| Crystal | Symmetry | System | Theory | Remark | Density of states within about 0.2 eV of the Fermi level [states/eV per atom] |
|---|---|---|---|---|---|
| MgRh2Ni | I-4m2 | (100) surface, 5.6 Å film | HSE | doubtful | 0.696 |